First-principles data

compound  space group  system  method  remark  surface energy [J/m²]
V3W6Cr2(110) surface  C2/m  film thickness 8.5 Å  PET-OMat-S (machine-learned potential)  -  3.19
FrCdI3  C2/m  (001) surface, 12.2 Å film  DFT (r2SCAN)  -  0.06
CaRh2Ge2(100) surface  I4/mmm  film thickness 6.2 Å  r2SCAN+rVV10  -  1.76
Ta3Mo  P4/nmm  (101) surface, 9.4 Å film  hybrid DFT (HSE06)  doubtful: it includes the strain energy of another functional's geometry  3.01